First-principles data

Within r²SCAN, LaZr$_{2}$F$_{11}$ (Ibam) is found to have a hole mass (along b) of 6.5 m_e, a hole mass (along a) of 12 m_e and a hole mass (along c) of 14 m_e.
Within r²SCAN+rVV10, Rb$_{3}$Sc$_{2}$TiSe$_{6}$ (C2/m) is found to have a hole mass (at 3° from a) of 2.5 m_e, a hole mass (along b) of 4.4 m_e and a hole mass (at 3° from the normal to the ab plane) of 7.6 m_e.